r²SCAN predicts that K3SrMgSbO6 in C2 has an E_f of -2.11 eV atom⁻¹. HSE06 predicts that PdCaF4 in I4/mcm, no. 140 has an E_f of -2.75 eV atom⁻¹.